Calculated properties

According to PBE+D3(BJ), the (010) surface of Ga6PAs5 in Cm (6.1 Å film) has an electron affinity (EA) of 4.71 eV. At the HSEsol level, a freestanding sheet of SnGeSe2 in Pmc21, no. 26 (number of layers: 2) (remark: doubtful) shows an electron affinity (EA) of 3.97 eV. At the DFT-LDA level, a freestanding sheet of Mo2S3Se in C2/m, no. 12 (number of layers: 2) shows an electron affinity (EA) of 4.51 eV. At the DFT (PBE) level, the 4H-SiC(10-10) surface (10.7 Å thick hydrogen-passivated film) shows an electron affinity (EA) of 2.43 eV. At the PBE0@PBE level, a sheet of Pb4TeSe3 shows an electron affinity (EA) of 2.92 eV. At the DFT-LDA level, a sheet of ZnSe in P4/nmm (2 layers) shows an electron affinity (EA) of 4.15 eV. Experimentally, ZnSe (F-43m) has an electron affinity of 4.09 eV (300 K). At the WC level, the ZnSnAsP(0 1 0) surface in Cc, no. 9 (12.2 Å thick film) shows an electron affinity (EA) of 4.38 eV. According to DFT (PBE), the (110) surface of HfSnS4 in Imma (5.2 Å film) has an electron affinity (EA) of 4.86 eV.